Calculated properties

According to r2SCAN with HSE06 band edges, the point defect Ta_Zr in strontium hexafluorozirconate (No. 67) has a no. of unpaired electrons for defect charge +1 of 0.00, a no. of unpaired electrons for defect charge 0 of 1 and a no. of unpaired electrons for defect charge -1 of 2.
According to r2SCAN with HSE06 band edges, Co on Ti's site in SrTiO3 (R-3c) (remark: further charges may be stable; By its imaginary polar vibration the perfect crystal would distort at 0 K, and these numbers are for the undistorted form) has a no. of unpaired electrons for defect charge +2 of 3, a no. of unpaired electrons for defect charge +1 of 2, a no. of unpaired electrons for defect charge 0 of 1, a no. of unpaired electrons for defect charge -1 of 0.00, a no. of unpaired electrons for defect charge -2 of 3 and a no. of unpaired electrons for defect charge -3 of 2.